Within r2SCAN meta-GGA, hexagonal Cu6InGe (copper indium germanide) (P-6m2) is found to have a L* value of 87, a CIELAB a* of -4, a CIE 1976 b* coordinate of 14 and a colour coordinate C* (CIELAB) of 14.
Within r2SCAN meta-GGA, tetragonal Mg2NiIn intermetallic (P4/mmm) is found to have a L* value of 85, a CIELAB a* of 6, a CIE 1976 b* coordinate of -5 and a colour coordinate C* (CIELAB) of 8.
Sr3Ir (Cmcm) was studied in r2SCAN+rVV10, where its L* value equals 75, its CIELAB a* equals 0.00, its CIE 1976 b* coordinate equals 5 and its colour coordinate C* (CIELAB) equals 5.
La3RhPt2In3 (P-62m) was studied in r2SCAN meta-GGA, where its L* value equals 75, its CIELAB a* equals 6, its CIE 1976 b* coordinate equals 3 and its colour coordinate C* (CIELAB) equals 7.